Computed values

According to r²SCAN+SOC, WMoRu6 in P-6m2, no. 187 ((0001) in-plane biaxial strain of +3%) has a density of states within about 0.2 eV of the Fermi energy of 1.010 states/eV per atom.

At the PW91 level, PtNiGeSi in Pm, no. 6 (at p = 7.5 GPa) shows a density of states within about 0.2 eV of the Fermi energy of 0.250 states/eV per atom.

According to r²SCAN+rVV10, CrSe2 in P-3m1 has a density of states within about 0.2 eV of the Fermi energy of 0.486 states/eV per atom, a Fermi-surface average of vF of 4.726 10⁵ m/s, an electron spin polarization in an energy window around EF of 52.19 % and a maximum local spin moment of 2.861 μ_B.

According to LDA, Ti2Ag in P6_3/mmc, no. 194 has a density of states within about 0.2 eV of the Fermi energy of 1.829 states/eV per atom and a maximum local spin moment of 0.000 μ_B.